Simulation summary

When t-phase HfO2 (space group P42/nmc) with 12.5 cation% Ti (epitaxially strained to the (001) plane of the polar phase at -2% biaxial strain, in its own lowest-energy orientation, single Hf28Ti4O64 SQS) is calculated with HSE06 on r2SCAN+rVV10 geometries (remark: not checked against measurements; the tetragonal cell is distorted, and is tetragonal only on average), the theoretical band gap (counting any defect levels) is 5.01 eV.

We ran DFT (LDA) on antipolar orthorhombic (Pbca) ZrO2 with Si on 3.12% of the cation sites and Sn on 3.12% of the cation sites (stress-free, one quasi-random Zr30SiSnO64 cell) (remark: not checked against measurements) and found that its theoretical band gap (counting any defect levels) is 3.46 eV.

We ran HSE06 on r2SCAN+rVV10 geometries on the 180° DW parallel to (11-20) in R3c LiNbO3 (ferroelectric Y wall, ε11 = ε22 = -1% (3 ∥ polar axis)) (remark: not checked against measurements) and found that its theoretical band gap (of a single domain, on the supercell's k-mesh) is 5.02 eV, its theoretical band gap (with the walls, on the supercell's k-mesh) is 4.54 eV, its E_VBM − E_VBM(single domain) is 0.08 eV and its conduction band minimum relative to that of a single domain is -0.40 eV.

When ZrO2:N,H in the polar Pca21 orthorhombic phase, 3.12% N and 3.12% H anion-site substitution (stress-free Zr32O60N2H2 supercell, lowest-barrier unconstrained polarization reversal pathway found in 32 f.u.) is calculated with HSE06 on r2SCAN+rVV10 geometries, the theoretical band gap (at the transition state) is 4.97 eV.

When Be-doped antipolar orthorhombic Pbca Hf0.5Zr0.5O2 with 3.12% Be on the cation sites and 1.56% charge-compensating O vacancies on the O sites (epitaxially strained to the (111) plane of the polar phase at 0% biaxial strain, in its own lowest-energy orientation, single Zr16Hf15BeO63 SQS) is calculated with HSE06 on r2SCAN+rVV10 geometries (remark: not checked against measurements), the theoretical band gap (counting any defect levels) is 5.52 eV.

When a bilayer of boron phosphide on MoSSe (S-Mo-Se from the bottom) in AbA Bc stacking (sites lettered from the bottom, anions in capitals, strained to a common lattice) is calculated with rev-vdW-DF2 (remark: not checked against measurements), the theoretical band gap is 0.90 eV.

We ran HSE06 on r2SCAN+rVV10 geometries on a bilayer of GaSe-type Ga2SeTe (Te-Ga-Ga-Se from the bottom) on GaSe-type Ga2SeTe (Se-Ga-Ga-Te from the bottom) in AbbA BccB stacking (sites lettered from the bottom, anions in capitals) (remark: not checked against measurements) and found that its theoretical band gap is 1.88 eV.

When Eu-doped monoclinic ZrO2 (P21/c) with Eu on 6.25% of cation sites and charge-compensating vacancies on 1.56% of O sites (no applied stress, one SQS realization with cell contents Zr30Eu2O63) is calculated with DFT-PBEsol (remark: not checked against measurements; 4f levels left out), the theoretical band gap (counting any defect levels) is 3.65 eV.

When rock-salt Al0.75Sc0.25N co-doped with 8.33 at.% Zn and 8.33 at.% Hf (cation basis) (no applied stress, one SQS realization with cell contents Al28Sc12Hf4Zn4N48) is calculated with HSE06 on r2SCAN+rVV10 geometries (remark: this method missed its lab check), the theoretical band gap (counting any defect levels) is 1.80 eV.

We ran DFT-r2SCAN on tetragonal (P42/nmc) ZrO2 with Mg on 3.12% of the cation sites, compensating vacancies on 1.56% of the O sites and uncompensated vacancies on 3.12% of the O sites (stress-free, one quasi-random Zr31MgO61 cell) (remark: not checked against measurements) and found that its theoretical band gap (counting any defect levels) is 1.11 eV.

We ran DFT (LDA) on Gd-doped polar orthorhombic ZrO2 (Pca2₁) with Gd on 12.5% of cation sites and charge-compensating vacancies on 3.12% of O sites (epitaxially strained to the (001) plane of the polar phase at +2% biaxial strain, in its own lowest-energy orientation, single Zr28Gd4O62 SQS) (remark: not checked against measurements; 4f levels left out) and found that its theoretical band gap (counting any defect levels) is 3.48 eV.

We ran HSE06 on r2SCAN+rVV10 geometries on Mg- and Ta-codoped o-ZrO2 (Pca2₁), Mg at 3.12% and Ta at 6.25% of the cation sublattice (no applied stress, one SQS realization with cell contents Zr29Ta2MgO64) (remark: not checked against measurements) and found that its theoretical band gap (counting any defect levels) is 5.22 eV.

We ran DFT (LDA) on Li-doped monoclinic HfO2 (P21/c) with Li on 6.25% of cation sites and charge-compensating vacancies on 4.69% of O sites (no applied stress, one SQS realization with cell contents Hf30Li2O61) (remark: not checked against measurements) and found that its theoretical band gap (counting any defect levels) is 3.64 eV.

When monoclinic (P21/c) HfO2 with Sr on 6.25% of the cation sites and Mo on 6.25% of the cation sites (stress-free, one quasi-random Hf28Sr2Mo2O64 cell) is calculated with DFT-HSE06 (remark: not checked against measurements), the theoretical band gap (counting any defect levels) is 3.54 eV.

When SrHfO3 perovskite with 1 W on Hf sites and 1 strontium vacancy per 8 f.u. (energetically preferred among sampled configurations, mechanically free, P1 structure) is calculated with HSE06 on r2SCAN+rVV10 geometries (remark: not checked against measurements), the theoretical band gap is 3.89 eV.

When (Li, Ti)-codoped w-AlN with Li on 8.33% and Ti on 16.7% of cation sites (no applied stress, one SQS realization with cell contents Al36Ti8Li4N48) is calculated with HSE06 on r2SCAN+rVV10 geometries (remark: this method missed its lab check), the theoretical band gap (counting any defect levels) is 2.08 eV.

When hexagonal wurtzite AlN with a cation-site Hf fraction of 2.08% and an anion-site C fraction of 2.08% (zero stress, single Al47HfCN47 SQS, lowest-energy unconstrained switching path found, 48 f.u. reversed) is calculated with HSE06 on r2SCAN+rVV10 geometries, the theoretical band gap (at the transition state) is 4.84 eV.

We ran r2SCAN+rVV10 on non-polar orthorhombic (Pbcn) Hf0.5Zr0.5O2 with Sc on 12.5% of the cation sites and Mo on 6.25% of the cation sites (stress-free, one quasi-random Hf13Zr13Sc4Mo2O64 cell) (remark: not checked against measurements) and found that its theoretical band gap (counting any defect levels) is 2.55 eV.

When antipolar o-Hf0.5Zr0.5O2 (Pbca) with 6.25% of cation sites occupied by La and 6.25% by Ta (epitaxially strained to the (001) plane of the polar phase at 0% biaxial strain, in its own lowest-energy orientation, single Hf14Zr14La2Ta2O64 SQS) is calculated with DFT-PBEsol (remark: not checked against measurements), the theoretical band gap (counting any defect levels) is 3.56 eV.

When rock-salt AlN co-doped with 16.7 at.% Mg and 16.7 at.% Ge (cation basis) (no applied stress, one SQS realization with cell contents Al32Mg8Ge8N48) is calculated with HSE06 on r2SCAN+rVV10 geometries (remark: this method missed its lab check), the theoretical band gap (counting any defect levels) is 3.79 eV.

When layered hexagonal (held flat) AlN with Mg on 12.5% of the cation sites and Zr on 12.5% of the cation sites, with the dopants filling adjacent basal planes in turn (Al36Mg6Zr6N48 cell at its equilibrium lattice parameters) is calculated with HSE06 on r2SCAN+rVV10 geometries (remark: this method missed its lab check), the theoretical band gap (counting any defect levels) is 3.56 eV.

We ran DFT (LDA) on a bilayer of GaSe-type Ga2SeTe (Se-Ga-Ga-Te from the bottom) on SnSe2 in AbC AccA stacking (sites labeled bottom to top, uppercase for anions and lowercase for cations, strained to the same lattice parameter) (remark: not checked against measurements; rough, as the gap is nearly or fully closed) and found that its theoretical band gap is 0.03 eV.

We ran DFT-HSE06 on Ca- and Ta-codoped o-HfO2 (Pca2₁), Ca at 6.25% and Ta at 12.5% of the cation sublattice (no applied stress, one SQS realization with cell contents Hf26Ta4Ca2O64) (remark: not checked against measurements) and found that its theoretical band gap (counting any defect levels) is 5.32 eV.

We ran DFT-r2SCAN on monoclinic (P21/c) HfO2 with Y on 6.25% of the cation sites and V on 6.25% of the cation sites (stress-free, one quasi-random Hf28Y2V2O64 cell) (remark: not checked against measurements) and found that its theoretical band gap (counting any defect levels) is 2.06 eV.

We ran DFT (LDA) on a (001) superlattice of perovskite SrTiO3 and SrHfO3 (1 and 3 cation planes in turn, stress-free, space group Pc) (remark: not checked against measurements) and found that its theoretical band gap is 2.83 eV.

When (Ba, Mo) co-doped monoclinic ZrO2 (P21/c) with 6.25% Ba and 6.25% Mo on the cation sites (no applied stress, one SQS realization with cell contents Zr28Ba2Mo2O64) is calculated with HSE06 on r2SCAN+rVV10 geometries (remark: not checked against measurements; the monoclinic phase is strongly distorted), the theoretical band gap (counting any defect levels) is 3.42 eV.

We ran r2SCAN+rVV10 on rock salt AlN with Ga on 12.5% of the cation sites and Y on 12.5% of the cation sites (stress-free, one quasi-random Al36Ga6Y6N48 cell) (remark: the same calculation in HSE06 missed its lab check) and found that its theoretical band gap (counting any defect levels) is 3.16 eV.

When perovskite SrZrO3 with 2 Y substituting for Sr and 1 Sr vacancy per 8 formula units (most stable configuration found, stress-free, Pm symmetry) is calculated with DD-PBE0 on r2SCAN+rVV10 geometries (remark: not checked against measurements), the theoretical band gap is 5.87 eV.

We ran DFT (LDA) on wurtzite-type ZnO with cadmium substituted on 8.33% of the cation sites ((0001) film, +2% biaxial strain, one Zn44Cd4O48 SQS) (remark: the same calculation in HSE06 missed its lab check) and found that its theoretical band gap (counting any defect levels) is 0.66 eV.

When a bilayer of α-In2Se3-type Ga2Te3 (fourfold side down) on α-In2Se3-type Ga2Te3 (fourfold side up) in AcBbA CbBaC stacking (stacking sequence read from the bottom up, capital letters denote anions) is calculated with HSE06 on r2SCAN+rVV10 geometries (remark: not checked against measurements; a layer's own planes slip at some shifts, so it may keep its form only by symmetry), the theoretical band gap is 0.66 eV.

When layered hexagonal ZnO, held flat, with In substituted on 12.5% of cation sites and 6.25% of cation sites left vacant for charge compensation (no applied stress, one SQS realization with cell contents Zn39In6O48) is calculated with HSE06 on r2SCAN+rVV10 geometries (remark: this method missed its lab check), the theoretical band gap (counting any defect levels) is 2.52 eV.

When Mg-doped polar orthorhombic Hf0.25Zr0.75O2 (Pca2₁) with Mg on 6.25% of cation sites and charge-compensating vacancies on 3.12% of O sites (no applied stress, one SQS realization with cell contents Zr23Hf7Mg2O62) is calculated with DFT-HSE06 (remark: not checked against measurements), the theoretical band gap (counting any defect levels) is 5.36 eV.